Calculated properties

Q: What does DD-r²SCAN give for substitutional vanadium in diamond cubic Si (net spin moment: 1 μB for charge 0, 2 μB for charge -1) (remark: the spin is unsure; such barriers missed their lab check, and real ones can be far lower)?
A: The classical hole capture barrier at charge -1 from the configuration coordinate diagram is 0.27 eV and the ΔEb for h⁺ capture (Marcus), initial charge state -1 is 0.24 eV.

Q: What does HSE06 give for Ag in an interstitial position (Ag_i) in 4H-SiC in P63mc (net spin moment: 1 μB for charge +2, 0 μB for charge +1, metastable defect configuration for charge +1) (remark: from an extrapolated curve; such barriers missed their lab check, and real ones can be far lower)?
A: The classical hole capture barrier at charge +1 from the configuration coordinate diagram is 0.07 eV.

Q: What does HSE06 give for the N-H pair (N_i–H_i) in baddeleyite-type HfO2 (net spin moment: 0 μB for charge +2, 1 μB for charge +1, metastable defect configuration for charge +2) (remark: one charge is never the lowest (negative U); one vibration describes it poorly; the host also self-traps holes; such barriers missed their lab check, and real ones can be far lower)?
A: The classical hole capture barrier at charge +1 from the configuration coordinate diagram is 0.03 eV.

Task: estimate the HSE06 result for an Ir dopant on a Si site (Ir_Si) in β-Si3N4 (net spin moment: 1 μB for charge 0, 2 μB for charge -1) (remark: the spin is unsure; such barriers missed their lab check, and real ones can be far lower).
Answer: Eb,n (classical, CC diagram, q = 0 before capture) 1.97 eV, activation barrier for capture of an electron at charge 0, Marcus model 1.77 eV and ΔEb for h⁺ capture (Marcus), initial charge state -1 1.36 eV

Task: estimate the HISS result for vanadium (V, which isn't a vacancy) on Ga's site in InGaZnO4 in P2/m (with its cations ordered, net spin 1 μB at charge +1 and 2 μB at charge 0) (remark: the carrier changes its orbital on the way; such barriers missed their lab check, and real ones can be far lower).
Answer: Eb,n (classical, CC diagram, q = +1 before capture) 0.00 eV, activation barrier for capture of an electron at charge +1, Marcus model 0.00 eV and ΔEb for h⁺ capture (Marcus), initial charge state 0 0.30 eV

Task: estimate the r2SCAN result for Cu in an interstitial position (Cu_i) in α-quartz SiO2 (net spin moment: 1 μB for charge 0, 0 μB for charge -1, metastable defect configuration for charge 0) (remark: one charge is never the lowest (negative U); such barriers missed their lab check, and real ones can be far lower).
Answer: Eb,n (classical, CC diagram, q = 0 before capture) 2.00 eV, activation barrier for capture of an electron at charge 0, Marcus model 1.45 eV, classical hole capture barrier at charge -1 from the configuration coordinate diagram 1.54 eV and ΔEb for h⁺ capture (Marcus), initial charge state -1 0.83 eV

Task: estimate the DD-r²SCAN result for Sb on Ga's site in wurtzite GaN in P63mc (net spin 0 μB at charge +2 and 1 μB at charge +1) (remark: from an extrapolated curve; such barriers missed their lab check, and real ones can be far lower).
Answer: Eb,n (classical, CC diagram, q = +2 before capture) 0.02 eV, activation barrier for capture of an electron at charge +2, Marcus model 0.00 eV and ΔEb for h⁺ capture (Marcus), initial charge state +1 1.26 eV